DFT results

When C8H10CoN4O6S2 in P-1 is calculated with r²SCAN+rVV10, the mean on site force constant (Co) is 144 N/m, the mean on site force constant (C) is 800 N/m, the mean on site force constant (O) is 451 N/m, the mean on site force constant (N) is 806 N/m, the mean on site force constant (H) is 238 N/m and the mean on site force constant (S) is 219 N/m.

When Ir2HgS4 in #227 (at a temperature of 300 K) is calculated with r2SCAN, the median free path (heat carriers) is 67 nm, the median speed (heat carriers) is 2.1 km/s and the median lifetime (heat carriers) is 37 ps.